DFT results

When substitutional Os on the Mo site (OsMo) in MoN (space group Pnma) (chemical potentials bounded by the elemental phases or spontaneous vacancy formation, competing compounds not considered) is calculated with RPBE on r2SCAN geometries (remark: not checked against measurements; the perfect host can distort, which makes this less sure), the solution energy (Mo-rich, Os from bulk Os) is 2.54 eV and the solution energy (N-rich, Os from bulk Os) is 2.10 eV.